Simulation summary

## KNa₂BO₃ (No. 59)
DFT-PBE results
net magnetization: 0.00 μ_B/atom

## Ni4Zn (I4/m), double counting: fixed, kelvin: 600
PBEsol+DMFT at 600 K with a fixed double counting, paramagnetic results
paramagnetic DMFT band gap: 0.0 eV
m*/m_band (DMFT): 1.9
Sommerfeld constant per formula unit calculated within DMFT: 52.5 mJ/(mol K²)
largest long-lived local moment along one axis in paramagnetic DMFT: 0.2 Bohr magnetons
largest instantaneous local magnetic moment along one axis from DMFT: 1.00 Bohr magnetons